First-principles data

Formula  Case  Theory  Remark  Result
gaseous Cp  name: cyclopentadienyl radical  ωB97X-D3(BJ)  -  zero-point vibrational energy 2.138 eV
gaseous TaO(NH2)3⁺  doublet, cation of: triamidooxotantalum  ωB97X-D3(BJ)  -  zero-point vibrational energy 2.147 eV
gaseous 2-C4F6⁻  doublet, anion of: hexafluoro-2-butyne  ωB97X-D3(BJ)  -  zero-point vibrational energy 0.996 eV
gaseous SbFBr⁻  singlet, anion of: bromofluoroantimony  ωB97X-D3(BJ)  a ground state's spin is unsure  zero-point vibrational energy 0.054 eV
gaseous CFClI⁻  singlet, anion of: chlorofluoroiodomethyl radical  ωB97X-D3(BJ)  -  zero-point vibrational energy 0.166 eV
gaseous Al(OMe)3  name: trimethoxoaluminium  ωB97X-D3(BJ)  -  zero-point vibrational energy 3.464 eV
gaseous VO(NH2)2⁺  singlet, cation of: diamidooxovanadium  ωB97X-D3(BJ)  -  zero-point vibrational energy 1.528 eV; smallest harmonic wavenumber 175 cm⁻¹; highest harmonic frequency 3606 cm⁻¹
gaseous IrCp(thf)⁺  doublet, cation of: (cyclopentadienyl)(tetrahydrofuran)iridium  ωB97X-D3(BJ)  -  zero-point vibrational energy 5.583 eV